Simulation summary

HSE06 run on RbCdScTe3 (space group Cmcm) finished: calculated smallest direct gap = 1.81 eV
r2SCAN run on Sr4IrO6 (space group R-3c) finished: mass per unit volume = 6.51 g/cc, energy relative to competing phases = -22 meV/atom, cohesive energy (E_coh) = 5.35 eV atom⁻¹
Meep, on r2SCAN+U with the gap of HSE06 run on kusachiite (Bi2CuO4) finished: WGP extinction ratio at 248 nm = 10.1 dB, pass-axis transmittance of the wire grid at 248 nm = 65 %
HSE06 run on ecandrewsite (ZnTiO3) finished: formation energy per atom = -2.5 eV atom⁻¹; vs expt.: formation enthalpy = -309.1 kcal/mol (298 K)